LiCdInO3 (P21/m)
functional: DFT (r2SCAN)
mean Bader effective charge QB of Li: 0.91 e
mean Bader effective charge QB of Cd: 1.24 e
mean Bader effective charge QB of In: 1.88 e
mean Bader effective charge QB of O: -1.34 e

Y4Pt2Ga5 (P2/m)
functional: DFT (r2SCAN)
number of 4p electrons per gallium atom in filled states: 2.2
mean energy of the filled gallium 4p states measured from the Fermi level: -2.51 eV

Rb2KCrOF5 (Fmm2)
functional: hybrid DFT (HSE06)
calculated electronic band gap: 2.6 eV

Hf3RhAu2Al3 (P-62m)
functional: DFT (r2SCAN)
electronic density of states at the Fermi level N(EF): 0.40 per eV per atom

BaAgZnBi2 (I-4m2)
functional: r2SCAN+rVV10
DOS at EF with SOC: 0.27 per eV per atom

SrMgGe3 (Cmcm)
functional: DFT (r2SCAN)
electronic density of states at the Fermi level N(EF): 0.29 per eV per atom

NaSbTeS (R3m)
functional: r2SCAN+rVV10
size of the Sb NMR quadrupolar coupling CQ: 2.56 MHz
Sb NQR frequency ν_NQR (highest line): 0.767 MHz
electric field gradient (EFG) Vzz at tellurium nuclei: 3.26 ×10²¹ V/m²
ηQ(Te): 0.00
electric field gradient (EFG) Vzz at sulfur nuclei: -2.08 ×10²¹ V/m²
ηQ(S): 0.00

InAlSeS2 (Cmc2_1)
functional: r2SCAN + spin-orbit coupling
magnitude of the valence-band spin splitting: 2 meV
SOC-induced conduction-band spin splitting: 0.00 meV

Sc6AlSb2 (P-62m)
functional: DFT (r2SCAN)
Re εr at 633 nm wavelength: -0.45
dielectric loss factor ε″ at 633 nm wavelength: 16

NiGeP3 (Cc)
functional: DFT (r2SCAN)
mean Bader atomic volume of nickel: 11.6 Å³
mean Bader atomic volume of germanium: 17.0 Å³
mean Bader atomic volume of phosphorus: 17.1 Å³

NaInGa2Br8 (P-3)
functional: r2SCAN+rVV10
electron density-of-states effective mass: 0.67 m0
effective density of states for electrons at T = 300 K: 1.4e+19 per cm³
energy separation between the two lowest conduction bands: 0.31 eV
effective mass of a hole (m*h): 3.8 m0
mdh*: 11 m0
effective valence band density of states (300 K): 8.6e+20 per cm³

C12H6N2O2S2 (P21/c)
functional: r2SCAN + spin-orbit coupling
magnitude of the valence-band spin splitting: 0.00 meV
spin-splitting parameter α of the valence band: 0.00 eV Å
SOC-induced conduction-band spin splitting: 0.00 meV
conduction-band spin-splitting coefficient α: 0.00 eV Å

ZrSnS3 (Pnma)
functional: r2SCAN+rVV10
mh* along a: 0.60 m0
effective mass of holes in the b direction: 0.81 m0
m*h,∥c: 1.4 m0

Nb3S4 (P63/m)
functional: DFT (r2SCAN)
reflectance trough wavelength: 620 nm
R at the reflectance dip: 39 %

TlAgCeBr6 (P-31c)
functional: r2SCAN+rVV10
hole eff. mass (ab plane): 1.7 m0
m*h,∥c: 1.6 m0

Y3Pt4In2 (C2/m)
functional: DFT (r2SCAN)
abs. cross section per particle volume (small sphere in water, 400–700 nm): 23 μm²/μm³
abs. cross section per particle volume (small sphere in water, 700–1350 nm): 5.5 μm²/μm³